Calculated properties

Zn2GeO4 in R-3, #148 | r2SCAN | F_vib(50 K) 68 meV atom⁻¹ | F_vib(100 K) 66 meV atom⁻¹ | F_vib(200 K) 55 meV atom⁻¹ | F_vib(298 K) 37 meV atom⁻¹ | F_vib(600 K) -54 meV atom⁻¹ | F_vib(1000 K) -230 meV atom⁻¹
Ba4NiSbO8 in Cmmm, at 600 K | r2SCAN+U | phonon thermal conductivity in the a direction inside one 100 nm grain 2.2 W/mK | κL ∥ b (within one 100 nm grain) 1.5 W/mK | c-axis lattice thermal conductivity of a single 100 nm grain 2.2 W/mK
Zn2CdMgS4 in I-42m, #121 | r2SCAN | first moment of the normalized magnesium partial phonon density of states 268 cm⁻¹ | first moment of the normalized cadmium partial phonon density of states 103 cm⁻¹ | first moment of the normalized zinc partial phonon density of states 143 cm⁻¹ | first moment of the normalized sulfur partial phonon density of states 259 cm⁻¹
luzonite-type Ga3InN4, p-type conduction | r2SCAN + spin-orbit coupling | maximum S²σ/τ at room temperature 25 ×10¹⁰ W/(m K² s) | maximum S²σ/τ at 600 K 65 ×10¹⁰ W/(m K² s) | maximum S²σ/τ at 900 K 100 ×10¹⁰ W/(m K² s)
WGa2MnO8 in Cmmm, #65, temperature: 300 K | r2SCAN+U | size of cubic forces relative to harmonic forces in per cent for classical thermal motion 13 | percentage of the inverse lifetime of heat-carrying phonons due to four-phonon collisions 19 | percentage of κ_lat carried by phonon coherences 7
orthorhombic SnCaO3 | r2SCAN | slope of Eg(T) at room temperature -1.02 meV/K | zero-point motion correction to the bandgap -558 meV | ΔEg at room temperature relative to the static-lattice gap -725 meV | band gap shift ΔEg at room temperature relative to 0 K -167 meV | average electronic dielectric constant 3.90
Co2B2O5 in P-1, #2, temperature: 600 K | r2SCAN+U | size of cubic forces relative to harmonic forces in per cent for classical thermal motion 19 | percentage of the inverse lifetime of heat-carrying phonons due to four-phonon collisions 17 | percentage of κ_lat carried by phonon coherences 22
CaSi2B2O8 in P-1, at 300 K | r2SCAN | κL along a 4.5 W/mK | lattice thermal conductivity along the b axis 4.1 W/mK | κL,c 3.9 W/mK